monoclinic NbAsP in Cm, uniaxial [010] strain of -2.25%, laterally clamped by GGA-PBEsol -> electronic density of states near the Fermi level (within about 0.4 eV) 0.157 states/eV per atom, ΔE vs. the undeformed cell 7.263 meV per atom, σ_uniaxial (tensile > 0) -5.941 GPa
Ta3AlC2 MAX phase by LAK -> electronic density of states near the Fermi level (within about 0.4 eV) 0.158 states/eV per atom
monoclinic Sr3Ru2S7 in C2/m, P = 1 GPa by GGA-PBEsol (remark: doubtful) -> electronic density of states near the Fermi level (within about 0.4 eV) 0.504 states/eV per atom
IrCuAs2I2 in P21/c, at 2 GPa by LDA -> electronic density of states near the Fermi level (within about 0.4 eV) 0.475 states/eV per atom
tetragonal Ti3Ta3C4N2 in P4mm, +2.4% shear, axes [110] and [001] by GGA-PBE -> electronic density of states near the Fermi level (within about 0.4 eV) 0.359 states/eV per atom, ΔE vs. the undeformed cell 3.255 meV per atom, shear stress 4.054 GPa
trigonal Bi2Se in P-3m1 by r²SCAN (remark: doubtful) -> electronic density of states near the Fermi level (within about 0.4 eV) 0.440 states/eV per atom
orthorhombic MoPt2Si3 in Pmc21, uniaxial [100] strain of +3%, laterally clamped by LAK -> electronic density of states near the Fermi level (within about 0.4 eV) 0.194 states/eV per atom
rhombohedral Ta6NbC7 in R-3m, P = 12 GPa by revTPSS -> electronic density of states near the Fermi level (within about 0.4 eV) 0.303 states/eV per atom